Computed values

Q: What does DFT-r2SCAN give for the self-trapped-hole peroxide state (q = +2) in amorphous Ga$_{2}$O$_{3}$ (on atoms within a few Å of an O site at the top of the valence band, originally bonded to Ga at 1.84 Å, Ga at 1.92 Å, Ga at 2.11 Å) (remark: a learned potential made the glass; not checked against measurements, and a related check on crystals missed; a single hole may be bound too weakly; one site in one model; a lower form of another sort isn't counted)?
A: The (2+/+) level's depth below the conduction band minimum is 1.82 eV and the (2+/+) level relative to the valence band maximum is 0.42 eV.